DFT results

Formula & Symmetry & System & Functional & avg. NN distance r_NN [angstrom] & Separation of the film's two opposite outermost atomic planes [angstrom] & Shortest interatomic distance [angstrom] \\
\hline
Ir4Co(10-11) surface & R-3m & film thickness 9.3 Å & GGA-PBEsol & 2.554 & 8.361 & 2.508 \\
PbSnSSe(11-20) surface & R3m & film thickness 6.3 Å & HSE06 & 2.636 & 4.117 & 2.396 \\
BaLa2SnO6 & P21/c & (001) surface, 4.4 Å film & HSE06 & 2.136 & 3.683 & 2.037 \\
BaZnBiSb(100) surface & I4/mmm & film thickness 4.5 Å & GGA-PBEsol & 2.964 & 6.927 & 2.680 \\
AuAg2S2(101) surface & I4/mmm & film thickness 7.2 Å & r²SCAN & 2.385 & 5.550 & 2.278 \\
Sr2YTaO6(010) surface & P21/c & film thickness 11.7 Å & HSE06 & 2.078 & 10.75 & 1.853 \\
Pt3AuZn4 & P4/mmm & (110) surface, 6.0 Å film & r²SCAN & 2.632 & 4.341 & 2.565 \\
Y2NiZn(110) surface & Fm-3m & film thickness 4.8 Å & r²SCAN & 2.656 & 2.583 & 2.578 \\
HfVO4(010) surface & P2/c & film thickness 5.1 Å & HSE06 & 1.836 & 4.386 & 1.744 \\
Rh4NiSi2(0001) surface & R-3m & film thickness 13.1 Å & r²SCAN & 2.438 & 11.47 & 2.411 \\
CoAgCu5(11-20) surface & R3m & film thickness 6.5 Å & r²SCAN & 2.450 & 5.935 & 2.267 \\
RbNiInCl6 & P312 & (11-20) surface, 6.3 Å film & HSE06 & 2.430 & 6.414 & 2.209 \\